First-principles data

Hf5NbC2N4 [P-3m1] by MACE-MPA-0 (machine-learned potential) -> Hill-averaged shear modulus GH 151.9 GPa, E_Hill 385.9 GPa, C11 484.1 GPa, C12 177.8 GPa, C13 192.5 GPa, C33 426.8 GPa
Cu2InAlSe4 [I-4], ε_[100] = +3%, uniaxial by GLLB-SC -> electron band mass 0.11 m0
rock-salt ScN [Fm-3m], +2.25% shear strain between [110] and [001] by PBEsol -> mean nearest-neighbour (NN) spacing 2.236 angstrom, shortest Sc–neighbor distance in the first coordination shell 2.236 angstrom, maximum distance from Sc to its first-shell neighbors 2.236 angstrom
WS3 [P-42_1m], at 2 GPa by PBE+D3(BJ) (remark: doubtful: the gap is so narrow that the bands may be inverted) -> electron band mass 1.23 m0
MnNiF4 [Cmmm], with the lattice vectors of FeNiF4 by PBEsol -> mean nearest-neighbour (NN) spacing 1.993 angstrom, average distance from the Mn site to its 6 nearest neighbors 2.068 angstrom
HfSnO4 [P-3m1], +1% biaxial strain in the (0001) plane by GLLB-SC -> computed bandgap 4.13 eV
VPd3Ni2SiGe2 [Pm], -2.4% biaxial strain in the (001) plane by SevenNet-0 (machine-learned potential) (remark: doubtful: it relaxed to a cell whose proportions differ from the given one's by over 8%) -> volume 13.7 Å3/atom
ScBiFe2O6 [R3], at 3 GPa by PBE -> unit-cell parameter a 5.387 angstrom, c 13.91 angstrom, density 6.580 g/cm^3, mean nearest-neighbour (NN) spacing 2.007 angstrom, average distance from the Sc site to its 6 nearest neighbors 2.140 angstrom